isolated slab with 8 metal-atom layers built from bulk ferroelectric Pca21 HfO₂ in the (011) orientation, polar axis [001], NH occupying surface O sites at a coverage of 3 per 37 Å² on each face by r2SCAN+rVV10 (remark: not checked against measurements; includes the effect of the field from its faces' net charge; it may have no barrier to the lower form; only metastable) -> surface excess stress per side of the slab, parallel to the 5.22 Å cell axis (negative if compressive) 0.34 N/m